Calculations on the reaction Ir(acac)3* → Ir(acac)2* + acac* on Ir(111) precovered with 1.2 acac per nm² (1.61 nm² cell, acac: acetylacetonate) with rev-vdW-DF2 (remark: the barrier may be far too high, as the path may not begin at the reactant's lowest pose; DFT didn't follow the whole path) yield an Ir-O bond length in the transition state (breaking bond) of 2.56 Å, an imaginary frequency of the transition state (magnitude, rigid slab) of 87 1/cm, a net Bader charge on the adsorbate in the activated complex of -0.41 e and an E_ZPE(TS) − E_ZPE(IS) of -0.02 eV.

With rev-vdW-DF2, we obtain for the reaction Ir(acac)* + H* → Ir* + Hacac* on Al/Ir-terminated IrAl(110) (Hacac: acetylacetone (enol), acac: acetylacetonate) an Ir-O bond length in the transition state (breaking bond) of 3.64 Å, a TS O···H distance (bond formation) of 1.19 Å, an imaginary frequency of the transition state (magnitude, rigid slab) of 1007 1/cm, a net Bader charge on the adsorbate in the activated complex of -1.77 e and an E_ZPE(TS) − E_ZPE(IS) of -0.06 eV.